Q: What does r2SCAN + SOC give for n-type conduction in BaGeTeO₆ (space group P312, No. 149)?
A: The thermoelectric power at 600 K and a carrier density of 1e+18 cm⁻³ is -497 uV/K, the thermoelectric power at 600 K and a carrier density of 1e+19 cm⁻³ is -301 uV/K and the thermoelectric power at 600 K and a carrier density of 1e+20 cm⁻³ is -128 uV/K.

Q: What does HSE06 + SOC give for hole transport in BaZrV₂O₈ (space group P3̄m1, No. 164)?
A: The thermoelectric power at 600 K and a carrier density of 1e+18 cm⁻³ is 716 uV/K, the thermoelectric power at 600 K and a carrier density of 1e+19 cm⁻³ is 517 uV/K, the thermoelectric power at 600 K and a carrier density of 1e+20 cm⁻³ is 321 uV/K and the thermoelectric power at 600 K and a carrier density of 1e+21 cm⁻³ is 152 uV/K.

Q: What does HSE06 + SOC give for n-type conduction in Ag₂CdSiTe₂Se₂ (space group Fmm2, No. 42)?
A: The thermoelectric power at 600 K and a carrier density of 1e+18 cm⁻³ is -330 uV/K, the thermoelectric power at 600 K and a carrier density of 1e+19 cm⁻³ is -154 uV/K and the thermoelectric power at 600 K and a carrier density of 1e+20 cm⁻³ is -74 uV/K.

Q: What does HSE06 + SOC give for n-type conduction in YCu₃S₃ (space group P3̄1m, No. 162)?
A: The thermoelectric power at 600 K and a carrier density of 1e+18 cm⁻³ is -705 uV/K, the thermoelectric power at 600 K and a carrier density of 1e+19 cm⁻³ is -507 uV/K, the thermoelectric power at 600 K and a carrier density of 1e+20 cm⁻³ is -312 uV/K and the thermoelectric power at 600 K and a carrier density of 1e+21 cm⁻³ is -140 uV/K.